Task: estimate the r2SCAN on r2SCAN+rVV10 geometries result for an N atom (in C6H19AlN3; bonded to H, 2 C and Al) of reacted Al(NMe2)3 (turned into C6H19AlN3 (with H from the slab, on Si)) on hydrogen-passivated Si(100)-2×1 surface with a single H on every dimer atom (adsorption density 0.85 nm⁻²) (remark: other products may be lower).
Answer: Bader charge on N in the ground state -1.31 e, N Bader charge (core-hole state, incl. hole charge) -1.28 e and Bader electrons gained by the adsorbate upon core-hole creation (overestimates the charge transfer) 0.17